r²SCAN+rVV10 run on adsorbed indium cluster of 5 atoms on clean distorted cubic TaN(100), most stable cluster geometry obtained, surface reaction not included (remark: this method missed its lab check; the slab's magnetism may be an artefact; a soft, vacancy-free slab, unlike the real crystal) finished: binding energy per atom relative to isolated adatoms (positive = bound) = 0.24 eV, energy required to detach a single atom from the cluster onto the bare surface as an isolated adatom = 0.34 eV, cluster binding energy per atom with respect to atoms in vacuum (> 0 if bound) = 2.71 eV, ΔE of fission into supported clusters of size 3 and 2 = 0.23 eV
r²SCAN on HSE06 geometries run on carbon [Fd-3m, #227], S at a substitutional site complexed with Mg at a substitutional site, charge -1, spin 1/2, about Cs symmetry, nucleus: C with 3 C at 1.47 to 1.52 Å and 1 Mg at 1.80 Å, 2.61 Å from the atom with the most spin (remark: this charge is never the stable one; probably depends on the cell's size) finished: integrated spin magnetization in the atom's Voronoi volume = 0.024 electrons
rev-vdW-DF2//r²SCAN+rVV10 run on bare monoclinic HfO2(-111), reaction MeOH → OMe* + H* (dissociative adsorption), A_cell = 1.31 nm² (remark: r2SCAN+rVV10 missed its lab check on barriers) finished: reaction barrier with respect to the adsorbed initial state = 0.19 eV, transition-state energy relative to the separated reactants = -1.21 eV, reverse activation energy = 0.21 eV
r²SCAN+rVV10 run on amorphous InGaZnO4 surface model (OH coverage = 6.9 nm⁻²), band of the Ga-O stretch of OH bonded to Ga (one mode per cell) at the reacting site before the step O-H* + O-SiH2(NEt2)* → (O)2SiH2* + HNEt2 (earlier: SiH2(NEt2)2 binds at O-H and loses NEt2 as HNEt2), 1.2 nm² per periodic cell (remark: such values missed their lab check in r2SCAN+rVV10; one small patch, and a learned potential made the glass) finished: harmonic frequency ω = 621 cm-1
LDA run on polar orthorhombic (Pca21) ZrO2, +3% biaxially strained (011) film, homogeneous polarization reversal by polar/spacer layer interchange (remark: the same calculation in r2SCAN+rVV10 missed its lab check; real films switch at far lower fields) finished: forward intrinsic coercive field (maximum-slope estimate from the switching path) = 9.7 MV/cm, intrinsic switching field from the maximum slope of the energy path, backward = 9.8 MV/cm
RPBE on rescaled r²SCAN geometries run on Pd2Al3 [P-3m1, #164], freestanding (0001) thin film (t = 2.06 nm), atomic layers: 20, termination: Al on Pd (both faces), unrelaxed first interlayer spacing: 1.02 Å, temperature: 300 K, current direction: [1-100] (remark: not checked against measurements) finished: ballistic electrical conductance per unit width with a rigid -0.2 eV shift of the Fermi level = 15.5 G₀/nm, ballistic electrical conductance per unit width with a rigid -0.1 eV shift of the Fermi level = 14.1 G₀/nm, ballistic electrical conductance per unit width with a rigid +0.1 eV shift of the Fermi level = 13.9 G₀/nm, ballistic electrical conductance per unit width with a rigid +0.2 eV shift of the Fermi level = 13.9 G₀/nm
r2SCAN run on indium zinc oxide (amorphous, 2 In per 1 Zn), In atom (bonded to 5 O; to 6 O without the defect; 3.81 Å from the defect) at an O vacancy holding one H (charge +1; as H on metal; the missing O was bonded to 2 In and 2 Zn; nearest metals Zn at 1.8 Å, Zn at 2.0 Å, In at 2.1 Å, In at 3.0 Å and In at 3.7 Å) (remark: such values missed their lab check, which had only other elements; a learned potential made the glass; includes a lasting rearrangement of the glass) finished: quadrupole coupling constant C_Q of ¹¹⁵In = -201 MHz, η (EFG) = 0.47
LDA on r²SCAN+rVV10 geometries run on a free-standing (001) film of 6 cation layers cut from polar orthorhombic (Pca21) ZrO2, polar axis c, 1×2 cell, with 2 × (OH⁻ added on the positive face and H⁺ added on the negative face), doped with 1 Hf for Zr per 53 Å² cell, dopants in the outermost cation layer at the polarization's negative face (remark: not checked against measurements) finished: solution energy (taking up monoclinic HfO2 and giving off monoclinic ZrO2) = 0.047 eV per Hf
optB88-vdW//rev-vdW-DF2 run on CO/Rh(211) with 9.4 CO nm⁻² preadsorbed, slab cell with a surface area of 1.07 nm² (remark: the same calculation in rev-vdW-DF2 missed its lab check on clean surfaces) finished: E_ads (negative if bound) = -1.49 eV, change in adsorbate binding energy from the clean surface (positive = weakened, negative = strengthened) = 0.63 eV
r2SCAN run on indium zinc oxide (amorphous, 1 In per 2 Zn), O atom (bonded to 4 In; 2.50 Å from the defect) at interstitial H (charge -1; as H on metal; nearest metals Zn at 1.7 Å, Zn at 2.0 Å, In at 2.0 Å, In at 2.8 Å and Zn at 3.3 Å) (remark: such values missed their lab check; a learned potential made the glass; it may ionize in a larger cell; usually not the lowest form at this charge) finished: ¹⁷O quadrupole coupling C_Q (eQV_zz/h) = -1.39 MHz, η (EFG) = 0.67
PBEsol run on a 3-atom Sn cluster on Mo(110), with half a layer of O in threefold hollows (2×1), unreacted with the surface (remark: the same calculation in r2SCAN+rVV10 missed its lab check) finished: heaped or upright form energy, taken relative to the flat-lying form = 0.80 eV
detailed balance with unit sticking on optB88-vdW//rev-vdW-DF2 run on SiI3CH3 on a C54 TiSi2(131) surface terminated by both Si and Ti atoms (indexed with a < b < c) (remark: the same calculation in rev-vdW-DF2 missed its lab check on binding energies; an adsorbate has partly split; some starts fell apart, so it may be short-lived) finished: log10 of the rate constant for desorption in s⁻¹ at 200 °C = -11.7, log10 of the rate constant for desorption in s⁻¹ at 300 °C = -6.9, log10 of the rate constant for desorption in s⁻¹ at 400 °C = -3.5